| Formula | Space group | System | Theory | Remark | Result | measured |
|---|---|---|---|---|---|---|
| B2 cobalt aluminide | Pm-3m, No. 221 | - | LDA | - | unit-cell parameter a 2.794 Å; mass density 6.543 g/cc; mean NN distance 2.419 Å; shortest interatomic distance 2.419 Å | a = 2.862 Å (CsCl type), density = 6.04 g/cm³ (given as specific gravity) |
| alpha-stannous oxide | - | 2D sheet, 2-layer slab | PBE+D3(BJ) | - | electron affinity 3.48 eV | SnO (P4/nmm): electron affinity = 3.8 eV (printed film about 4 nm thick, UPS) |
| HfVN2 | P3m1 | neutral N interstitial, under +2.4% of biaxial strain in the (0001) plane, 36-atom cell, from the pure elements | PBEsol | - | energy of formation 2.41 eV | - |
| LiC(100) surface | Immm, No. 71 | film thickness 7.3 Å | LDA | - | electron affinity 2.89 eV | - |
| beta-Si3N4 | P63/m | - | LDA | - | theoretical Eg 4.08 eV | Si3N4 (amorphous): band gap = 5.0 eV (stoichiometric) |
| Ta4NbVN6 | P3, No. 143 | - | SCAN | - | formation enthalpy -1.29 eV/atom | - |
| Pb2OFCl(110) surface | Cmme, No. 67 | film thickness 8.0 Å | HSE06 | - | electron affinity 2.68 eV | - |
| MoW2Te6 | - | 2D sheet | LDA | - | electron affinity 3.81 eV | - |
| PbAs2O6 | P-31m | - | MACE-MPA-0 (machine-learned potential) | - | atomic volume 13.3 Å³/atom | - |
| full-Heusler LiPd2Ge(110) surface | - | film thickness 6.4 Å | PET-MAD-S 1.6 (machine-learned potential) | - | specific surface energy 0.90 J m-2 | - |
| 4H-tin(IV) sulfide | P63mc, No. 186 | As-on-S substitution (site 1 of 2), 6.25% As doping | PBE+D3(BJ) | doubtful | total spin magnetic moment of the cell 0.375 μ_B; maximum local spin moment 0.076 μ_B | - |
| chalcopyrite AGS | - | - | LDA | - | theoretical Eg 0.88 eV | band gap = 2.7 eV (chalcopyrite, 298 K) |
| KNbO3 | Amm2 | neutral Li interstitial, 30-atom cell | LDA | - | theoretical widest gap in the density of states around EF 1.805 eV; theoretical E_LUMO − E_HOMO 0.000 eV | - |
| thallous iodide(110) surface | Fm-3m, No. 225 | film thickness 10.1 Å | PBE | - | specific surface energy 0.10 J m-2 | - |
| ordered CoTa2.5Nb0.5S6 | P321, No. 150 | - | RPBE | doubtful: it includes the strain energy of another functional's geometry | E_mix (ref. CoTa3S6 and CoNb3S6, both P6322) -1.084 meV per atom | - |
| NiCu5 | C2/m, No. 12 | - | PET-MAD-S 1.6 (machine-learned potential) | - | atomic volume 11.2 Å³/atom | - |